Simulation summary

formula	system	theory	remark	shortest Co-Co distance in the cluster [angstrom]	closest contact with a surface Ta atom [angstrom]	Q_Bader of the cluster [e]	net spin magnetisation of the cluster by Hirshfeld partitioning [μ_B]	cluster adhesion energy referenced to the unrelaxed gas-phase cluster in its supported shape (positive means bound) [eV]
a 4-atom Co cluster on bare θ-TaN(0001), ending in Ta	lowest flat-lying form	PBEsol	its magnetic state differs between methods	2.52	2.38	-2.02	1.4	16.45